Computed values

At the MACE-MPA-0 (machine-learned potential) level, Ba2Sr2IrRhO8 in Amm2, No. 38 (remark: doubtful: the cell and its end members may not have kept one structure) shows a ΔE_mix vs. I4mm BaSrIrO4 and I4mm BaSrRhO4 of -11.04 meV per atom.